DFT results

compound, space group, case, measured, theory, remark, result
NaReF6, Fm-3m, -, -, DFT-LDA, -, magnetization M 0.25 μB per atom
TiCo5Pt4, P4/mmm, -, -, PET-OMat-S (machine-learned potential), without LO-TO splitting, highest Γ-point phonon frequency 213 cm-1
Cu9In4, P-43m, at p = 2.5 GPa, "Cu9In4 (cubic, P-43m) at ambient pressure: a = 9.097 Å", GGA-PBEsol, -, a 8.990 angstrom; mass density 9.425 g/cm³; ⟨d_NN⟩ 2.533 angstrom; min. Cu–1NN distance 2.463 angstrom; maximum distance from Cu to its first-shell neighbors 3.185 angstrom
NbCo3, I4/mmm, at p = 3 GPa, -, MACE-MPA-0 (machine-learned potential), -, average volume per atom 12.2 A^3/atom
tetragonal SiS2, I-42d, -, -, HSE, -, conduction-band effective mass 0.51 mₑ
NiPt6In, P4/mmm, "+2% biaxial strain in (100), no Poisson relaxation", -, GGA-PBEsol, -, density of states N(E) averaged over approximately E_F ± 0.2 eV 1.344 states/eV per atom; strain energy 18.57 meV/atom; mean in-plane stress (negative in compression) 9.346 GPa
Ca2AlNbO6, Fm-3m, -, -, BEEF-vdW, without LO-TO splitting, highest Γ-point phonon frequency 859 cm-1
ordered K0.5Na0.5TaO3, Amm2, -, -, SevenNet-0 (machine-learned potential), without LO-TO splitting, highest Γ-point phonon frequency 826 cm-1